Calculated properties

formula & space group & case & method & remark & result \\
\hline
Cu$_2$ZnSnS$_3$Se & P1, triclinic & +1.2% [010] uniaxial strain & PET-MAD-S 1.6 (machine-learned potential) & - & E(ε) − E(0) 0.391 meV atom⁻¹; applied uniaxial stress (σ > 0 for tension) 0.533 GPa \\
TiTaWCo9 & P3m1 & +2.4% uniaxial strain along [0001], other dimensions held & DFT-r2SCAN & doubtful & E(ε) − E(0) 9.851 meV atom⁻¹ \\
Na$_2$H$_3$CO$_4$F & P2$_1$/m, monoclinic & -2% (010) biaxial strain & DFT-PBEsol & - & E(ε) − E(0) 3.039 meV atom⁻¹; mean biaxial stress (tension positive) -2.351 GPa \\
ScGa$_3$O$_6$ & Cm, monoclinic & +3% (001) biaxial strain & PET-OMat-S+D3(BJ) (machine-learned potential) & - & E(ε) − E(0) 19.18 meV atom⁻¹; mean biaxial stress (tension positive) 8.732 GPa \\
PbPdCo$_2$O$_4$ & P2/m, monoclinic & -1.5% [010] uniaxial strain & PET-OMat-S (machine-learned potential) & - & E(ε) − E(0) 2.031 meV atom⁻¹; applied uniaxial stress (σ > 0 for tension) -3.654 GPa \\
YSc$_4$N$_5$ & I4/m, tetragonal & (110) plane strained biaxially by +2%, remaining dimensions unchanged & PET-MAD-S 1.6 (machine-learned potential) & - & E(ε) − E(0) 12.55 meV atom⁻¹; mean biaxial stress (tension positive) 8.039 GPa \\
MgZnO$_2$ & Pmn2$_1$, orthorhombic & -0.8% (001) biaxial strain & DFT-PBE & - & E(ε) − E(0) 1.089 meV atom⁻¹; mean biaxial stress (tension positive) -1.656 GPa \\
double perovskite Ba$_2$ScNbO$_6$ & - & -1.6% (001) biaxial strain & PET-OMat-S+D3(BJ) (machine-learned potential) & - & E(ε) − E(0) 7.430 meV atom⁻¹; mean biaxial stress (tension positive) -5.413 GPa \\
HfZrO4 & P-4m2 & +3% shear strain between [001] and [110] & DFT-PBEsol & - & E(ε) − E(0) 0.925 meV atom⁻¹; shear stress 0.912 GPa \\
FeCoNi$_2$ & Pmma, orthorhombic & +1.6% (001) biaxial strain & EAM (force field) & - & E(ε) − E(0) 5.281 meV atom⁻¹; mean biaxial stress (tension positive) 4.629 GPa \\
antiperovskite Gd$_3$AlC & - & -0.5% (001) biaxial strain & CHGNet 0.3.0 (machine-learned potential) & - & E(ε) − E(0) 0.404 meV atom⁻¹; mean biaxial stress (tension positive) -0.502 GPa \\
CsKAgBiBr$_6$ & F$\bar{4}$3m, cubic & +2.25% (110) biaxial strain & PET-MAD-S 1.6 (machine-learned potential) & - & E(ε) − E(0) 1.735 meV atom⁻¹; mean biaxial stress (tension positive) 0.513 GPa \\
Ti$_3$W$_9$Al$_4$ & C2, monoclinic & -0.8% (001) biaxial strain & MACE-MPA-0 (machine-learned potential) & - & E(ε) − E(0) 3.156 meV atom⁻¹; mean biaxial stress (tension positive) -4.119 GPa \\
NiFe & R$\bar{3}$m, rhombohedral & +0.8% (0001) biaxial strain & MACE-MPA-0 (machine-learned potential) & - & E(ε) − E(0) 1.453 meV atom⁻¹; mean biaxial stress (tension positive) 2.511 GPa \\
wurtzite AlN & P63mc & -1.5% biaxial strain in the (0001) plane & PBE+D4 & - & E(ε) − E(0) 6.881 meV atom⁻¹; mean biaxial stress (tension positive) -7.296 GPa \\
W$_2$Se$_3$Te & - & sheet, uniaxial strain of +2.25% in the sheet plane, transverse to the shortest primitive vector & MACE-MPA-0 (machine-learned potential) & - & E(ε) − E(0) 5.017 meV atom⁻¹; uniaxial stress (tension positive) 2.144 N/m \\